## AgCdI₃ (space group C2/m)
HSE06+D3(BJ) results
ΔEf: -0.78 eV/atom

## Ge₂Si₃C₃ (space group Pm)
MS-B86bl results
volume: 13.1 Å3/atom

## TaV₂MoO₆ (space group R3), at 7.5 GPa
DFT (PBEsol) results
remark: doubtful: it relaxed to a cell whose proportions differ from the given one's by over 8%
volume: 10.0 Å3/atom

## Cd₂LaZn₃ (space group P6/mmm)
HSE06 hybrid DFT results
calculated energy gap: 0.00 eV

## YMoSi (space group P4/nmm)
HSE06 hybrid DFT results
calculated energy gap: 0.00 eV

## Sb2O5 (space group Fdd2), -1% biaxial strain in the (001) plane
MGGAC results
calculated direct band gap: 2.188 eV

## NbPtS₃Se (space group P3m1)
rVV10 results
ΔEf: -0.54 eV/atom

## Al2B3P4As (space group R3m)
r2SCANh results
volume: 15.3 Å3/atom

## ZrSnO₄ (space group I4₁/amd)
r2SCAN+D3(BJ) results
volume: 13.1 Å3/atom

## Ba₂MgCl₆ (space group P-62m)
DFT (PBEsol) results
CBM effective mass: 0.53 m_0

## IrPtO4 (space group Cmmm)
r2SCAN-L results
volume: 11.1 Å3/atom

## TiAu₂ (space group I4/mmm), +1.6% [100] uniaxial strain
DFT (PBEsol) results
remark: without LO-TO splitting
highest-frequency Γ mode without LO–TO splitting: 228 1/cm